First-principles data

Task: estimate the GGA-PBEsol result for MoH (P6_3/mmc, no. 194).
Answer: V/N 8.6 Å³/atom

Task: estimate the r2SCAN+D3(BJ)-ATM result for Ba3Sr3AsP2Br3 (Cm, no. 8).
Answer: V/N 34.6 Å³/atom

Task: estimate the PET-MAD-S 1.6 (machine-learned potential) result for In2Ga4AlP7 (Imm2).
Answer: V/N 21.7 Å³/atom

Task: estimate the HSE result for WAlN2 (P3m1, no. 156).
Answer: V/N 11.0 Å³/atom

Task: estimate the MS-B86bl result for Y3ScC2 (R-3m, no. 166).
Answer: V/N 22.1 Å³/atom

Task: estimate the r²SCAN result for In3AlSb2As2 (R3m) (-2.4% biaxial strain in the (0001) plane).
Answer: V/N 29.2 Å³/atom

Q: What does r²SCAN give for Ba2Sr2P2O (I4/mmm, no. 139) (+1% biaxial strain in the (001) plane)?
A: The V/N is 28.9 Å³/atom.

Q: What does Stillinger-Weber (force field) give for Cd3ZnSe3Te (Cm) (-0.75% uniaxial strain along [100])?
A: The V/N is 27.7 Å³/atom.

Task: estimate the vdW-DF3-opt2 result for SnSSe (P-3m1, no. 164).
Answer: V/N 24.4 Å³/atom

Task: estimate the r2SCAN+rVV10 result for Ga2Al2BAs5 (R3m, no. 160) (+0.5% biaxial strain in the (10-10) plane).
Answer: V/N 21.0 Å³/atom

Task: estimate the PET-MAD-S 1.6 (machine-learned potential) result for Ba2SrHf2O7 (I4/mmm).
Answer: V/N 15.5 Å³/atom

Task: estimate the r2SCAN+D3(BJ) result for Pt2AgCu3 (P4/mmm, no. 123).
Answer: V/N 13.5 Å³/atom